Computed values

formula & case & functional & remark & result \\
\hline
gaseous InH2(SiMe3) & name: dihydrido(trimethylsilyl)indium & G0W0@ωB97X-D3(BJ)//ωB97X-D3(BJ) & - & ionization energy of occupied level 1, counted from the highest, degenerate levels grouped 8.7 eV \\
gaseous GaI2 & name: gallium diiodide & G0W0@ωB97X-D3(BJ)//ωB97X-D3(BJ) & not checked against measurements & ionization energy of occupied level 1, counted from the highest, degenerate levels grouped 8.3 eV; ionization energy of occupied level 2, counted from the highest, degenerate levels grouped 9.8 eV; ionization energy of occupied level 3, counted from the highest, degenerate levels grouped 10.0 eV; ionization energy of occupied level 4, counted from the highest, degenerate levels grouped 10.4 eV; ionization energy of occupied level 5, counted from the highest, degenerate levels grouped 10.6 eV; ionization energy of occupied level 6, counted from the highest, degenerate levels grouped 10.9 eV \\
gaseous La(NH2)(OEt)2 & name: amidodiethoxolanthanum & G0W0@ωB97X-D3(BJ)//ωB97X-D3(BJ) & not checked against measurements & ionization energy of occupied level 1, counted from the highest, degenerate levels grouped 8.5 eV; ionization energy of occupied level 2, counted from the highest, degenerate levels grouped 9.4 eV; ionization energy of occupied level 3, counted from the highest, degenerate levels grouped 9.6 eV; ionization energy of occupied level 4, counted from the highest, degenerate levels grouped 11.2 eV; ionization energy of occupied level 5, counted from the highest, degenerate levels grouped 12.7 eV; ionization energy of occupied level 6, counted from the highest, degenerate levels grouped 12.9 eV \\
gaseous RuH2(PF3)4 & name: dihydridotetrakis(trifluorophosphine)ruthenium & G0W0@ωB97X-D3(BJ)//ωB97X-D3(BJ) & not checked against measurements & ionization energy of occupied level 1, counted from the highest, degenerate levels grouped 10.5 eV; ionization energy of occupied level 2, counted from the highest, degenerate levels grouped 10.9 eV; ionization energy of occupied level 3, counted from the highest, degenerate levels grouped 11.2 eV; ionization energy of occupied level 4, counted from the highest, degenerate levels grouped 12.8 eV; ionization energy of occupied level 5, counted from the highest, degenerate levels grouped 14.2 eV; ionization energy of occupied level 6, counted from the highest, degenerate levels grouped 14.9 eV \\
gaseous WCl5(NHMe) & name: pentachloro(methylamido)tungsten & G0W0@ωB97X-D3(BJ)//ωB97X-D3(BJ) & not checked against measurements & ionization energy of occupied level 1, counted from the highest, degenerate levels grouped 10.3 eV; ionization energy of occupied level 2, counted from the highest, degenerate levels grouped 10.8 eV; ionization energy of occupied level 3, counted from the highest, degenerate levels grouped 10.8 eV; ionization energy of occupied level 4, counted from the highest, degenerate levels grouped 11.1 eV; ionization energy of occupied level 5, counted from the highest, degenerate levels grouped 11.4 eV; ionization energy of occupied level 6, counted from the highest, degenerate levels grouped 11.8 eV \\
gaseous SnCl3I & name: trichloroiodotin & G0W0@ωB97X-D3(BJ)//ωB97X-D3(BJ) & - & ionization energy of occupied level 1, counted from the highest, degenerate levels grouped 10.8 eV \\
gaseous SiH3(NEt2) & name: (diethylamino)silane & G0W0@ωB97X-D3(BJ)//ωB97X-D3(BJ) & - & ionization energy of occupied level 1, counted from the highest, degenerate levels grouped 8.6 eV; ionization energy of occupied level 2, counted from the highest, degenerate levels grouped 11.9 eV; ionization energy of occupied level 3, counted from the highest, degenerate levels grouped 12.2 eV; ionization energy of occupied level 4, counted from the highest, degenerate levels grouped 12.5 eV; ionization energy of occupied level 5, counted from the highest, degenerate levels grouped 12.9 eV; ionization energy of occupied level 6, counted from the highest, degenerate levels grouped 13.5 eV \\
gaseous Se(SiH3) & name: (silyl)selenium & G0W0@ωB97X-D3(BJ)//ωB97X-D3(BJ) & not checked against measurements & ionization energy of occupied level 1, counted from the highest, degenerate levels grouped 9.3 eV; ionization energy of occupied level 2, counted from the highest, degenerate levels grouped 9.7 eV; ionization energy of occupied level 3, counted from the highest, degenerate levels grouped 10.7 eV; ionization energy of occupied level 4, counted from the highest, degenerate levels grouped 11.4 eV; ionization energy of occupied level 5, counted from the highest, degenerate levels grouped 11.8 eV; ionization energy of occupied level 6, counted from the highest, degenerate levels grouped 13.1 eV \\
gaseous IrCp(cod) & name: (1,5-cyclooctadiene)(cyclopentadienyl)iridium & G0W0@ωB97X-D3(BJ)//ωB97X-D3(BJ) & not checked against measurements & ionization energy of occupied level 1, counted from the highest, degenerate levels grouped 7.2 eV; ionization energy of occupied level 2, counted from the highest, degenerate levels grouped 7.6 eV; ionization energy of occupied level 3, counted from the highest, degenerate levels grouped 7.9 eV; ionization energy of occupied level 4, counted from the highest, degenerate levels grouped 8.7 eV; ionization energy of occupied level 5, counted from the highest, degenerate levels grouped 8.8 eV; ionization energy of occupied level 6, counted from the highest, degenerate levels grouped 9.6 eV \\
gaseous ZnMeEt & name: ethyl(methyl)zinc & G0W0@ωB97X-D3(BJ)//ωB97X-D3(BJ) & - & ionization energy of occupied level 1, counted from the highest, degenerate levels grouped 9.1 eV \\
gaseous SiH2(NEt2) & name: (diethylamido)dihydridosilicon & G0W0@ωB97X-D3(BJ)//ωB97X-D3(BJ) & not checked against measurements & ionization energy of occupied level 1, counted from the highest, degenerate levels grouped 7.2 eV; ionization energy of occupied level 2, counted from the highest, degenerate levels grouped 9.0 eV; ionization energy of occupied level 3, counted from the highest, degenerate levels grouped 9.9 eV; ionization energy of occupied level 4, counted from the highest, degenerate levels grouped 11.9 eV; ionization energy of occupied level 5, counted from the highest, degenerate levels grouped 11.9 eV; ionization energy of occupied level 6, counted from the highest, degenerate levels grouped 12.2 eV \\
gaseous YCl2(NEt2) & name: dichloro(diethylamido)yttrium & G0W0@ωB97X-D3(BJ)//ωB97X-D3(BJ) & not checked against measurements & ionization energy of occupied level 1, counted from the highest, degenerate levels grouped 8.4 eV; ionization energy of occupied level 2, counted from the highest, degenerate levels grouped 10.6 eV; ionization energy of occupied level 3, counted from the highest, degenerate levels grouped 11.0 eV; ionization energy of occupied level 4, counted from the highest, degenerate levels grouped 11.2 eV; ionization energy of occupied level 5, counted from the highest, degenerate levels grouped 11.3 eV; ionization energy of occupied level 6, counted from the highest, degenerate levels grouped 11.6 eV \\
gaseous Ge(OH) & name: hydroxogermanium & G0W0@ωB97X-D3(BJ)//ωB97X-D3(BJ) & not checked against measurements & ionization energy of occupied level 1, counted from the highest, degenerate levels grouped 7.1 eV; ionization energy of occupied level 2, counted from the highest, degenerate levels grouped 11.3 eV; ionization energy of occupied level 3, counted from the highest, degenerate levels grouped 11.9 eV; ionization energy of occupied level 4, counted from the highest, degenerate levels grouped 12.3 eV; ionization energy of occupied level 5, counted from the highest, degenerate levels grouped 14.2 eV; ionization energy of occupied level 6, counted from the highest, degenerate levels grouped 14.8 eV \\
gaseous AlCl(OtBu) & name: (tert-butoxo)chloroaluminium & G0W0@ωB97X-D3(BJ)//ωB97X-D3(BJ) & not checked against measurements & ionization energy of occupied level 1, counted from the highest, degenerate levels grouped 8.7 eV; ionization energy of occupied level 2, counted from the highest, degenerate levels grouped 10.7 eV; ionization energy of occupied level 3, counted from the highest, degenerate levels grouped 12.0 eV; ionization energy of occupied level 4, counted from the highest, degenerate levels grouped 12.0 eV; ionization energy of occupied level 5, counted from the highest, degenerate levels grouped 12.7 eV; ionization energy of occupied level 6, counted from the highest, degenerate levels grouped 13.3 eV \\
gaseous C2H5Cl & name: chloroethane & G0W0@ωB97X-D3(BJ)//ωB97X-D3(BJ) & - & ionization energy of occupied level 1, counted from the highest, degenerate levels grouped 11.2 eV; ionization energy of occupied level 2, counted from the highest, degenerate levels grouped 13.4 eV; ionization energy of occupied level 3, counted from the highest, degenerate levels grouped 13.7 eV; ionization energy of occupied level 4, counted from the highest, degenerate levels grouped 14.4 eV; ionization energy of occupied level 5, counted from the highest, degenerate levels grouped 15.8 eV; ionization energy of occupied level 6, counted from the highest, degenerate levels grouped 16.6 eV \\
gaseous MgH(NiPr2) & name: (diisopropylamido)hydridomagnesium & G0W0@ωB97X-D3(BJ)//ωB97X-D3(BJ) & - & ionization energy of occupied level 1, counted from the highest, degenerate levels grouped 7.6 eV \\
gaseous CH3I & name: iodomethane & G0W0@ωB97X-D3(BJ)//ωB97X-D3(BJ) & - & ionization energy of occupied level 1, counted from the highest, degenerate levels grouped 9.7 eV; ionization energy of occupied level 2, counted from the highest, degenerate levels grouped 12.5 eV; ionization energy of occupied level 3, counted from the highest, degenerate levels grouped 15.4 eV \\
gaseous YCl3(thf) & name: trichloro(tetrahydrofuran)yttrium & G0W0@ωB97X-D3(BJ)//ωB97X-D3(BJ) & not checked against measurements & ionization energy of occupied level 1, counted from the highest, degenerate levels grouped 11.0 eV; ionization energy of occupied level 2, counted from the highest, degenerate levels grouped 11.2 eV; ionization energy of occupied level 3, counted from the highest, degenerate levels grouped 11.7 eV; ionization energy of occupied level 4, counted from the highest, degenerate levels grouped 12.1 eV; ionization energy of occupied level 5, counted from the highest, degenerate levels grouped 12.2 eV; ionization energy of occupied level 6, counted from the highest, degenerate levels grouped 13.6 eV \\
gaseous IrCl(CO) & name: carbonylchloroiridium & G0W0@ωB97X-D3(BJ)//ωB97X-D3(BJ) & not checked against measurements & ionization energy of occupied level 1, counted from the highest, degenerate levels grouped 9.8 eV; ionization energy of occupied level 2, counted from the highest, degenerate levels grouped 10.1 eV; ionization energy of occupied level 3, counted from the highest, degenerate levels grouped 10.1 eV; ionization energy of occupied level 4, counted from the highest, degenerate levels grouped 10.9 eV; ionization energy of occupied level 5, counted from the highest, degenerate levels grouped 11.3 eV; ionization energy of occupied level 6, counted from the highest, degenerate levels grouped 11.9 eV \\